Crystal	Space group	Case	Method	Result
NbSiC2	P3m1	-	GGA-PBE	volume 12 Å3/atom
IrCo2Ni	P3m1	-	PET-OMat-S (machine-learned potential)	bulk modulus K 218 GPa
AlB5As6	Amm2	under 2 GPa pressure	GFN1-xTB (tight binding)	electronic density of states near the Fermi level (within about 0.4 eV) 0.110 states/eV per atom
ordered Ge0.1875Si0.8125	Cm	+2% axial strain along [100] at fixed cross-section	AM05	directionally averaged hole effective mass (harmonic mean) 0.172 m0
Ni2GeSi	Pmn21	-	LDA	volume 12 Å3/atom
CoPtCu6	P-6m2	+1.5% biaxial strain parallel to (0001)	GGA-PBE	volume 13 Å3/atom
K2NiF4-type strontium orthostannate	I4/mmm	+2% biaxial strain parallel to (001)	r²SCAN	volume 15 Å3/atom
ZrSiC2	R3m	-	LDA	directionally averaged hole effective mass (harmonic mean) 0.726 m0